Simulation summary

1. shorted capacitor of wurtzite Al0.67Sc0.33N (0001) on Mo(110) and under Ru(0001), 8 cation planes thick, ordered alloy with zigzag chains of the rarer cation, bcc Mo and hcp Ru strained to fit the film, abrupt single-domain model, polarized toward the top interface: r2SCAN+rVV10 (remark: not checked against measurements) P_⊥(mid-film)/P_⊥(bulk) 103 %
2. short-circuited Mo(110)/Hf0.5Zr0.5O2(001)/Mo(110) capacitor with a polar Pca2_1 film, 8 cation planes thick, ordered alloy, bcc Mo strained to fit the film, single domain, polarization counted from cubic fluorite, with In in place of all the outermost cations and 1/2 O removed for each outermost cation at its top interface, polarized toward the top interface: r2SCAN+rVV10 (remark: not checked against measurements; an interface reacted) P_⊥(mid-film)/P_⊥(bulk) 110 %
3. thin-film GaN(0001) capacitor (wurtzite phase, NiO2-terminated LaNiO3(001) electrodes, short-circuited), 8 cation planes thick, cubic perovskite LaNiO3 strained to fit the film, single domain: r2SCAN+rVV10 (remark: not checked against measurements; an electrode reconstructed; an interface reacted) P_⊥(mid-film)/P_⊥(bulk) 100 %
4. a shorted capacitor of polar (Pca21) Hf0.5Zr0.5O2 (001) between O-ended IrO2(100) electrodes, 8 cation planes thick, ordered alloy, rutile IrO2 strained to fit the film, abrupt single-domain model, polarization counted from cubic fluorite, with 1/2 O added and 1/2 H added for each outermost cation at its top interface, polarized toward the top interface: r2SCAN+rVV10 (remark: not checked against measurements) P_⊥(mid-film)/P_⊥(bulk) 101 %
5. FE PbZr0.5Ti0.5O3 (tetragonal, P4mm, (001) orientation) between the Co-terminated faces of two CoAl(001) electrodes shorted together, 16 cation planes thick, ending in (Zr,Ti)O2 below and PbO above, ordered alloy, CsCl-type CoAl strained to fit the film, abrupt single-domain model, polarized away from the top interface: r2SCAN+rVV10 (remark: not checked against measurements; a band edge is near the Fermi level in r2SCAN+rVV10, so carriers may spill into the film) P_⊥(mid-film)/P_⊥(bulk) 88 %
6. (0001)-oriented wurtzite Al0.67Sc0.33N between short-circuited titanium-terminated TiN(111) electrodes, 8 cation planes thick, ordered alloy with zigzag chains of the rarer cation, rock-salt TiN strained to fit the film, abrupt single-domain model, with Pt in place of the metal of the electrode's first plane at its top interface, polarized away from the top interface: r2SCAN+rVV10 (remark: not checked against measurements; the electrode is strained by up to 5.6%; an electrode reconstructed) P_⊥(mid-film)/P_⊥(bulk) 101 %
7. MFM capacitor at 0 V (ferroelectric: Pca21 ZrO2 (111), both electrodes: V (111)), 6 cation planes thick, bcc V strained to fit the film, abrupt single-domain model, polarization counted from cubic fluorite: r2SCAN+rVV10 (remark: not checked against measurements; an electrode reconstructed) P_⊥(mid-film)/P_⊥(bulk) 105 %
8. a shorted capacitor of wurtzite Al0.67Sc0.33N (0001) between Mo(110) electrodes, 8 cation planes thick, ordered alloy with zigzag chains of the rarer cation, bcc Mo strained to fit the film, abrupt single-domain model, with 1/3 H added for each outermost cation at its top interface, polarized away from the top interface: r2SCAN+rVV10 (remark: not checked against measurements) P_⊥(mid-film)/P_⊥(bulk) 102 %